Calculated properties

formula  space group  system  observed  theory  CBM depth below vacuum [eV]
orthorhombic SnO (tin monoxide)  #31  sheet, 2 layers  SnO (P4/nmm): electron affinity 3.8 eV (printed film about 4 nm thick, UPS)  HSE06@PBE  2.92
(110) cubic LiAgTe surface  #216  9.2 Å film  -  PBE+D3(BJ)  3.17